Task: estimate the LAK on r2SCAN geometries result for an O atom (bonded to 1 In and 2 Ga; 3.41 Å from the defect) at interstitial H (charge -1; as H on metal; nearest metals Zn at 1.6 Å, Zn at 1.8 Å, Zn at 3.0 Å, Zn at 3.6 Å and Ga at 3.7 Å) in amorphous multicomponent oxide with In, Ga and Zn cations in a mole ratio of 3:1:2 (remark: such values missed their lab check; a learned potential made the glass; usually not the lowest form at this charge; includes a lasting rearrangement of the glass).
Answer: ¹⁷O quadrupolar coupling constant C_Q 4.72 MHz

Q: What does LAK on r2SCAN geometries give for a Ga atom (neighbours O at 1.81, 1.89 and 1.90 Å; H at 1.61 Å; nearest metal In at 3.02 Å; 1.61 Å from the defect) at an O vacancy holding one H (charge 0; as H on metal; the missing O was bonded to 2 In and 2 Ga; nearest metals In at 1.8 Å, Ga at 2.1 Å, In at 2.5 Å, Ga at 2.9 Å and In at 3.0 Å) in amorphous In-Ga oxide (In:Ga = 2:1) (remark: a learned potential made the glass; it may ionize in a larger cell; this form is never the stable one in HSE06)?
A: The local s spin magnetization inside the PAW sphere is 0.017 electrons, the l = 1 projected spin population in the atom's PAW augmentation sphere is 0.028 electrons and the net spin of d character in the atom's projector augmented-wave sphere is 0.003 electrons.

Q: What does r2SCAN+rVV10 give for a wurtzite Zn0.67Mg0.33O(0001) thin-film capacitor with its top and bottom Rh(111) electrodes shorted together (thickness 8 cation layers, zigzag-chain ordering of the minority cation, fcc-Rh strained to the film's in-plane lattice, single domain, abrupt interfaces, P pointing from the first layer to the last) (remark: not checked against measurements)?
A: The out-of-plane component of the cation–anion relative polar displacement for cation layer 1 is 0.57 Å, the out-of-plane component of the cation–anion relative polar displacement for cation layer 2 is 0.62 Å, the out-of-plane component of the cation–anion relative polar displacement for cation layer 3 is 0.62 Å, the out-of-plane component of the cation–anion relative polar displacement for cation layer 4 is 0.62 Å, the out-of-plane component of the cation–anion relative polar displacement for cation layer 5 is 0.62 Å and the out-of-plane component of the cation–anion relative polar displacement for cation layer 6 is 0.62 Å.

Q: What does r2SCAN+rVV10 on r2SCAN geometries give for the recoil ejection of N from the surface of β-Si3N4(0001) with 6.0 Si-H and 6.0 NH per nm² (kick along the outward normal to the N atom, which has 3 N-Si bonds to the surface and lies 1.01 Å below the highest atom, 1.50 nm² cell at 0 K) (remark: not checked against measurements)?
A: The frozen-geometry removal energy E_rem of neutral N is 11.22 eV.

Task: estimate the LAK on r2SCAN geometries result for an O atom (bonded to 2 In and 1 Ga; 2.72 Å from the defect) at interstitial H (charge -1; as H on metal; nearest metals Zn at 1.6 Å, In at 2.4 Å, Ga at 2.9 Å, In at 3.0 Å and In at 3.0 Å) in amorphous multicomponent oxide with In, Ga and Zn cations in a mole ratio of 4:1:1 (remark: such values missed their lab check; a learned potential made the glass; usually not the lowest form at this charge).
Answer: ¹⁷O quadrupolar coupling constant C_Q 2.91 MHz

Task: estimate the PBEsol on HSE06 geometries result for Na on Sr's site next to Sc on Ti's site in tetragonal SrTiO3 [I4/mcm] (charge -1, spin 1/2, about C1 symmetry, nucleus: Sc with 6 O at 2.03 to 2.09 Å, part of the defect, 4.32 Å from the atom with the most spin) (remark: not checked against measurements; this charge is never the stable one; some of the distortion may be the host's own).
Answer: C_Q(⁴⁵Sc) 5.20 MHz

Q: What does DFT (r2SCAN) give for Re-for-W substitution in amorphous Ta40W35Si25 (average over sites) (remark: not checked against measurements; a learned potential made the glass; only 2 sites gave a value)?
A: The E_f of the substitutional defect relative to bulk Re and bulk W is -0.45 eV.

Task: estimate the LAK on r2SCAN geometries result for InSb:Bi (F-43m, N_Bi = 9.0×10²⁰ cm⁻³, 6.25% of Sb sites) (periodic doping, neutral charge state, lattice vectors held at pristine r2SCAN+rVV10 values, SOC off) (remark: not checked against measurements).
Answer: calculated intrinsic band gap of the host material 0.347 eV and calculated gap between occupied and unoccupied bands of the doped supercell at the sampled k-points 0.252 eV

Task: estimate the DFT (r2SCAN) result for interstitial O near the interface of amorphous Al2O3 on bixbyite In2O3(001) (2.7 Å into the amorphous Al2O3 from interface 2, bonded to 1 Al + 1 In + 1 O at charge +2, bonded to 2 Al + 2 In at charge -2) (remark: one site in one model; a metastable level in HSE06; the glass itself may hold the carrier; not converged with the cell's size; its depth differs with its charge; the same calculation in HSE06 missed its lab check).
Answer: (+2/+1) charge-transition level measured from the valence-band top of bixbyite In2O3 0.60 eV

Task: estimate the hybrid DFT (HSE06) result for a pair made of fluorine replacing oxygen and the zirconium vacancy in ZrSiO4 (zirconium orthosilicate) [I41/amd] (charge 0, spin 1/2, about C1 symmetry, nucleus: Si with 4 O at 1.60 to 1.69 Å, 1.69 Å from the atom with the most spin) (remark: this charge is never the stable one; the isotropic part lacks core polarization).
Answer: weakest principal silicon-29 hyperfine coupling 30.9 MHz, intermediate-magnitude principal value of the ²⁹Si hyperfine tensor 33.5 MHz and ²⁹Si principal hyperfine coupling constant of largest magnitude 34.4 MHz

Task: estimate the result of a mean-field microkinetic model on rev-vdW-DF2 (worse than guessing on published processes) for AB-type thermal Ru ALD on Ru(10-15) (A = Ru(dmpd)(EtCp), B = H2O) (doses: 10 Pa for 2 s then 100 Pa for 10 s, with 5 s purges, dmpd: 2,4-dimethylpentadienyl) (remark: this model missed its lab check; every site acts as a step edge in the model; the precursor already loosens a ligand as it lands; the model has no sink for the precursor's carbon, so any that stays limits growth; no sign that the precursor is stable; the precursor may go on decomposing, so the real window may end far lower; the film may be impure).
Answer: maximum deposition temperature within the ALD window, scanned from 50 to 400 °C 400 °C

Q: What does rev-vdW-DF2 give for an ordered monolayer of the carboxylic acid C11H5F17O2 (R-COOH → RCOO* + ½ H2, R = 1H,1H,2H,2H-perfluorodecyl) on bare Cu(110) (3.72 molecules per nm², 2 per cell) (remark: this kind of calculation missed its lab check)?
A: The film thickness from the topmost atom of the uncoated substrate to the topmost atom of the monolayer, ignoring hydrogen is 15.3 Å.

Task: estimate the PBEsol (partly with r2SCAN force constants) + T-matrix result for a substitutional hydrogen dopant in diamond-cubic germanium (relaxed off-site H, interstitial–vacancy-like configuration, defect charge -3) (remark: not checked against measurements; rough, as its electronic state depends on the k-points; the host's gap nearly or wholly closes in this functional; rough, as an atom is too loosely held to be harmonic; sensitive to a small gap between the defect's levels).
Answer: lowest resonance frequency of phonon scattering from scattering phase shifts, sharp and broad resonances alike 1.1 THz

Task: estimate the G0W0@r2SCAN + r2SCAN+rVV10 relaxation energies result for interstitial Ni in 2H-MoTe2 [P63/mmc] (remark: a lower state may be missing; less sure for a partly filled d or f shell; not converged with the cell's size; not checked against measurements).
Answer: ε(+1/0) − E_v 0.14 eV

Q: What does r2SCAN+rVV10//rev-vdW-DF2 give for solid La2(OtBu)2(C5H5)4 (molecular crystal, P21/c symmetry, primitive-cell Z = 2, hypothetical structure with the Er analogue as template) (remark: the same calculation in rev-vdW-DF2 missed its lab check on differences between like compounds; melting and decomposition are ignored; a very soft mode may overstate the entropy and pressure)?
A: The log10 VP (Pa, 25 °C) is -11.9, the log10 VP (Pa, 200 °C) is -0.7, the log10 VP (Pa, 250 °C) is 1.1, the log10 VP (Pa, 300 °C) is 2.6 and the sublimation point at 1 Torr is 556 K.

Q: What does DFT (r2SCAN) give for a pair made of iron replacing gallium and the nitrogen vacancy in wurtzite gallium(III) nitride (global-minimum configuration found for each charge state) (remark: not checked against measurements)?
A: The relaxation volume ΔV_rel of the +1 charge state, Fermi energy at the valence band edge is -0.7 Å^3, the charge-state +1 relaxation volume, Fermi level pinned to the conduction band edge is 5.0 Å^3, the strain derivative of the defect formation energy, dE_f/dε, for biaxial tension in the (001) plane, q = +1, E_F at the VBM is -20 meV/%, the lowest slope of formation energy vs. tensile strain among defect orientations, uniaxial stress along [100], charge +1, Fermi level at the valence band maximum is -9 meV/% and the max ∂E_form/∂ε for [100] uniaxial stress, tension positive, maximum taken over orientations, charge state q = +1, ε_F = VBM is -2 meV/%.